Computed values

The reaction HfCl4 → HfCl3* + Cl* at a full inhibitor layer of dichlorodimethylsilane (bound by SiMe2Cl2 + H* → SiC2H6Cl* + HCl; 3.3 per nm²), less one molecule per cell, on amorphous HfO2 with 6.7 OH per nm² (1.19 nm² cell, gas at 10 Pa) was studied in transition-state theory on ωB97M-V//r2SCAN+rVV10 (remark: not checked against measurements; an unconfirmed saddle; one patch of a glass that a learned potential made; the product can fall back, so it assumes a further step that takes 1 s; with estimated vibrations), where its log10 of the net turnover frequency in s⁻¹ at 150 °C, neglecting competing reactions equals -1.8, its log10 of the net turnover frequency in s⁻¹ at 250 °C, neglecting competing reactions equals -1.9 and its log10 of the net turnover frequency in s⁻¹ at 350 °C, neglecting competing reactions equals -3.7.

The reaction CoCp(CO)2 → Co(C5H5)(CO)* + CO (CoCp(CO)2 = dicarbonyl(cyclopentadienyl)cobalt) on O-terminated TiN(111) with 1 ML O on the sites of the next N layer and H on 1/3 of the O atoms (0.93 nm² surface unit cell, gas-phase pressure of 10 Pa) was studied in transition-state theory on optB88-vdW//r2SCAN+rVV10 (remark: r2SCAN+rVV10 missed its lab check on sticking probabilities; a lower path may exist; a structure isn't fully relaxed; with estimated vibrations), where its log10(k/s⁻¹) from the adsorbed state at 250 °C equals -4.3.

Within transition-state theory on HSE06-D3(BJ)//r2SCAN+rVV10, the reaction Ru(PhEt)(Et-chd·H)* + H2 → Ru(Et-chd·H)(H2)* + PhEt (with further changes of bonds) on β-Si3N4(0001) with 6.0 OH and 6.0 NH per nm², carrying the product of O-H* + Ru(PhEt)(Et-chd) → O-Ru(PhEt)(Et-chd·H)* (1.50 nm² surface unit cell, gas-phase pressure of 10 Pa) (remark: not checked against measurements; a lower path may exist; from a constrained structure, not a true saddle; other bonds change too; the ligand could probably leave far faster unaided; the slab has a lower form; with estimated vibrations) is found to have a log10 of the net turnover frequency in s⁻¹ at 150 °C, neglecting competing reactions of -5.9, a log10 of the net turnover frequency in s⁻¹ at 250 °C, neglecting competing reactions of -4.2, a log10 of the net turnover frequency in s⁻¹ at 350 °C, neglecting competing reactions of -3.0 and a log10 of the net turnover frequency in s⁻¹ at 450 °C, neglecting competing reactions of -2.2.

The reaction O-[C6H11]* + HfCl4 → O-HfCl3* + [C6H11]Cl* at a full inhibitor layer of 3-hexyne (bound by hexyne + H* → C6H11*; 2.8 per nm²), less one molecule per cell, on OH-terminated wz-CoO(0001), 5.7 bridge-bonded OH per nm², a model for cobalt's native oxide (1.40 nm² surface unit cell, gas-phase pressure of 10 Pa) was studied in transition-state theory on r2SCAN+rVV10 (remark: not checked against measurements; an unconfirmed saddle; with estimated vibrations), where its log10 of the forward prefactor in s⁻¹ at 250 °C, with the adsorbed state as the initial state equals 13.1 and its log10(k/s⁻¹) from the adsorbed state at 250 °C equals -16.0.

Within transition-state theory on rev-vdW-DF2//r2SCAN+rVV10, the reaction Hf(NMe2)4 → C8H23HfN4* + H* (by C-H scission; Hf(NMe2)4 = tetrakis(dimethylamido)hafnium) at a full inhibitor layer of acetone (bound by acetone → C3H5O* + ½ H2; 4.7 per nm²) on bare tungsten(110) (1.48 nm² surface unit cell, gas-phase pressure of 10 Pa) (remark: not checked against measurements; a product has no bond to the surface, and might desorb; an unconfirmed saddle; assumes that the H is carried off; with estimated vibrations) is found to have a log10 of the net turnover frequency in s⁻¹ at 150 °C, neglecting competing reactions of -20.7, a log10 of the net turnover frequency in s⁻¹ at 250 °C, neglecting competing reactions of -18.0 and a log10 of the net turnover frequency in s⁻¹ at 350 °C, neglecting competing reactions of -16.2.

Within transition-state theory on r2SCAN+rVV10, the reaction [C4H9S]* + Si(OH)(OtBu)3 → OH* + [C4H9S]Si(OtBu)3 (Si(OH)(OtBu)3 = tris(tert-butoxy)(hydroxy)silane) at a full inhibitor layer of butanethiol (bound by BuSH → C4H9S* + ½ H2; 5.9 per nm²) on bare Mo(110) (1.54 nm² cell, gas at 10 Pa) (remark: not checked against measurements; a surface atom is drawn up, over an unknown barrier; an inhibitor lifts off the surface, over an unknown barrier; from a constrained structure, not a true saddle; with estimated vibrations) is found to have an Arrhenius activation energy Ea with the adsorbed state as initial state, T = 250 °C of 9.01 eV, a log10 of the forward prefactor in s⁻¹ at 250 °C, with the adsorbed state as the initial state of 12.2, a log10(k/s⁻¹) from the adsorbed state at 250 °C of -74.7 and a log10 γ (γ = reaction probability per collision) at 250 °C of -89.2.

The reaction Co(CO)3(NO) → Co(CO)2(NO)* + CO* at a full inhibitor layer of (dimethylamino)trimethylsilane (bound by SiMe3(NMe2) → SiC5H14N* + ½ H2; 1.9 per nm²) on bare ruthenium(0001) (cell footprint 1.57 nm²) was studied in r2SCAN+rVV10 (remark: not checked against measurements; the inhibitors move aside, over an unknown barrier; the top may be a constrained point on the way into the layer), where its transition-state energy referenced to the reactants at infinite separation equals 0.12 eV and its ΔETS, inhibited minus uninhibited surface, each at its best site equals 4.00 eV.

Within transition-state theory on optB88-vdW//r2SCAN+rVV10, the reaction [C4H9S]* + Ru(tmm)(CO)3 → [C4H9S]Ru(tmm)(CO)2* + CO (Ru(tmm)(CO)3 = tricarbonyl(trimethylenemethane)ruthenium) at a full inhibitor layer of butanethiol (bound by BuSH → C4H9S* + ½ H2; 6.1 per nm²), less one molecule per cell, on bare copper(111) (1.48 nm² surface unit cell, gas-phase pressure of 10 Pa) (remark: not checked against measurements; a higher saddle may lie on the way; from a constrained structure, not a true saddle; with estimated vibrations) is found to have a log10 of the net turnover frequency in s⁻¹ at 150 °C, neglecting competing reactions of -27.5, a log10 of the net turnover frequency in s⁻¹ at 250 °C, neglecting competing reactions of -22.4 and a log10 of the net turnover frequency in s⁻¹ at 350 °C, neglecting competing reactions of -19.0.

Within transition-state theory on rev-vdW-DF2//r2SCAN+rVV10, the reaction O-[C10H23Si]* + Ru(EtCp)2 → O-Ru(EtCp)* + [C10H23Si]EtCp (Ru(EtCp)2 = bis(ethylcyclopentadienyl)ruthenium) at a full inhibitor layer of (dimethylamino)dimethyl(octyl)silane (bound by SiMe2(nOct)(NMe2) + H* → SiC10H23* + C2H7N; 2.8 per nm²) on amorphous SiO₂ with 4.1 OH per 100 Å² of surface (1.45 nm² surface unit cell, gas-phase pressure of 10 Pa) (remark: not checked against measurements; a structure isn't fully relaxed; from a constrained structure, not a true saddle; one patch of a glass that a learned potential made; the slab has a lower form; with estimated vibrations) is found to have an Arrhenius activation energy Ea with the adsorbed state as initial state, T = 250 °C of 5.62 eV, a log10(k/s⁻¹) from the adsorbed state at 250 °C of -43.0 and a log10 γ (γ = reaction probability per collision) at 250 °C of -52.3.